Calculated properties

GGA-PBEsol predicts that monoclinic Cd1 Cs2 F6 Rb1 in No. 12 has a mass density of 4.585 g/cc, an avg. NN distance rNN of 2.360 Å, an a of 11.45 Å, a b-axis length of 6.582 Å, a c-axis lattice parameter of 6.763 Å and a β (conventional cell) of 124.8 °.
PBEsol+D3(BJ) predicts that trigonal ordered ZnS0.25Te0.75 in No. 156 has a CBM effective mass of 0.14 m0.
GGA-PBEsol predicts that triclinic Mg1 P1 Sb3 Si2 Zn1 in No. 1 (under uniaxial strain of -1.6% in the [001] direction) has a V/N of 25.7 Å^3/atom.
r²SCAN predicts that InNi2Si2 in I4/mmm has a mass density of 6.523 g/cc, an avg. NN distance rNN of 2.448 Å, an a of 3.989 Å, a c-axis lattice parameter of 9.229 Å and an average distance from the In site to its 16 nearest neighbors of 3.051 Å.
GGA-PBEsol predicts that monoclinic Hf2 Na2 O5 in No. 12 (under uniaxial strain of +1.5% in the [100] direction, other dimensions fixed) (remark: without LO-TO splitting) has an ω_max(Γ) of 786 cm^-1.
r2SCAN+D3(BJ) predicts that monoclinic Mo2 S2 Se4 W1 in No. 8 (remark: without LO-TO splitting) has an ω_max(Γ) of 414 cm^-1.
HSE gives monoclinic Cs2 F4 O2 Os1 in No. 12 (under uniaxial strain of -2.4% in the [001] direction) a computed VBM–CBM gap of 3.17 eV.
r²SCAN predicts that rhombohedral magnesium cyanamide (MgCN2) in No. 166 (ε_biax = +2% in the (0001) plane) has a V/N of 11.2 Å^3/atom.
GGA-PBEsol gives orthorhombic Al3 Ni2 Pd1 Rh3 Zn3 in No. 44 (remark: doubtful: the cell and its end members may not have kept one structure) a mixing energy relative to AlRhPdZn and AlRhNiZn in the F-43m structure of 2.829 meV atom⁻¹.
TASK predicts that orthorhombic Al2 As1 Ga3 P4 in No. 44 (remark: doubtful) has a CBM effective mass of 0.34 m0.
optB88-vdW predicts that trigonal Pt2 Se4 Te2 Ti1 in No. 164 (remark: doubtful: it includes the strain energy of another functional's geometry) has a formation enthalpy of -0.59 eV atom⁻¹.
B1WC gives rhombohedral Hg1 Pb3 Se3 Te1 in No. 160 (at a pressure of 4 GPa) a V/N of 24.9 Å^3/atom.